A sheet of WOF3 (Cmcm) (1 layer) was studied in rVV10, where its N(E) within ~0.2 eV of EF equals 0.884 states/eV per atom.

Within r²SCAN, a thin (110)-oriented layer of MgZrPd2 (approx. thickness 9 Å, Zn instead of the outermost Mg) (remark: doubtful) is found to have a N(E) within ~0.2 eV of EF of 0.619 states/eV per atom.

Within HSE, the Au5Cu (110) surface (P4/mmm) (4.0 Å thin film) is found to have a N(E) within ~0.2 eV of EF of 0.283 states/eV per atom.

Within BEEF-vdW, Au2CuIn (I4/mmm) is found to have a N(E) within ~0.2 eV of EF of 0.277 states/eV per atom and an average band velocity magnitude at EF of 13.41 10⁵ m/s.

Sc2S (P4/nmm) was studied in GGA-PBEsol, where its N(E) within ~0.2 eV of EF equals 0.853 states/eV per atom.

Within GGA-PBEsol, the Ba2In2Bi2P (010) surface (C2/m) (4.3 Å thin film) is found to have a N(E) within ~0.2 eV of EF of 0.518 states/eV per atom.

Within DFT-LDA, the Ti3MoIr2 (100) surface (Cmmm) (10.9 Å thin film) is found to have a N(E) within ~0.2 eV of EF of 0.764 states/eV per atom.

Within r²SCAN, the tetragonal germanium phosphide (110) surface (5.0 Å thin film) (remark: doubtful) is found to have a N(E) within ~0.2 eV of EF of 0.451 states/eV per atom.

Within HSE, the BaSrRhO3 (100) surface (C2/m) (6.5 Å thin film) is found to have a N(E) within ~0.2 eV of EF of 0.287 states/eV per atom.

Within HSE, the WFePt2 (110) surface (P4/mmm) (7.7 Å thin film) is found to have a N(E) within ~0.2 eV of EF of 0.460 states/eV per atom, a spin polarisation in the vicinity of the Fermi level of -32.82 % and a maximum local spin moment of 3.560 μB.

the niobium(III) oxide (001) surface (C2/c) (9.2 Å thin film) was studied in HSE, where its N(E) within ~0.2 eV of EF equals 0.439 states/eV per atom.

Within MVS, the Ti4RuPd (101) surface (P4/mmm) (8.7 Å thin film) is found to have a N(E) within ~0.2 eV of EF of 0.875 states/eV per atom.

Within GGA-PBEsol, Au5Zn4Al (P4/mmm) is found to have a N(E) within ~0.2 eV of EF of 0.242 states/eV per atom.

the La3ZnIn2 (110) surface (P4/mmm) (8.0 Å thin film) was studied in GGA-PBEsol, where its N(E) within ~0.2 eV of EF equals 1.290 states/eV per atom.

The (110) surface of Sc3Te2Se2 (C2/m) (7.4 Å film) was studied in HSE, where its N(E) within ~0.2 eV of EF equals 0.312 states/eV per atom.

Within rev-vdW-DF2, the (001) surface of Ir5Rh4 (Immm) (11.4 Å film) is found to have a N(E) within ~0.2 eV of EF of 1.194 states/eV per atom.

Within GGA-PBEsol, the (100) surface of CrRu3 (Imm2) (6.7 Å film) (remark: doubtful) is found to have a N(E) within ~0.2 eV of EF of 1.300 states/eV per atom, a spin polarisation in the vicinity of the Fermi level of 9.61 % and a maximum local spin moment of 1.768 μB.

The (10-10) surface of TiFeP (P-62m) (5.1 Å film) was studied in GGA-PBEsol, where its N(E) within ~0.2 eV of EF equals 1.070 states/eV per atom, its spin polarisation in the vicinity of the Fermi level equals -27.78 % and its maximum local spin moment equals 1.976 μB.

the MgCu6Zn6 (10-11) surface (P6/mmm) (3.8 Å thin film) was studied in r²SCAN, where its N(E) within ~0.2 eV of EF equals 0.328 states/eV per atom.

Within r²SCAN, the Ti5Te4 (101) surface (I4/m) (6.9 Å thin film) is found to have a N(E) within ~0.2 eV of EF of 0.919 states/eV per atom.

The (010) surface of Hf6VZn5 (Cmmm) (13.9 Å film) was studied in r²SCAN, where its N(E) within ~0.2 eV of EF equals 0.546 states/eV per atom, its spin polarisation in the vicinity of the Fermi level equals 14.86 % and its maximum local spin moment equals 1.634 μB.

the CaRuCoSi2 (100) surface (I-4m2) (12.0 Å thin film) was studied in r²SCAN, where its N(E) within ~0.2 eV of EF equals 0.549 states/eV per atom.

Within BEEF-vdW, the Ni2ZrGe2 (100) surface (I4/mmm) (3.8 Å thin film) is found to have a N(E) within ~0.2 eV of EF of 0.809 states/eV per atom.

The (110) surface of Ta2MnRu (P4/mmm) (6.5 Å film) was studied in GGA-PBEsol, where its N(E) within ~0.2 eV of EF equals 0.845 states/eV per atom and its maximum local spin moment equals 0.000 μB.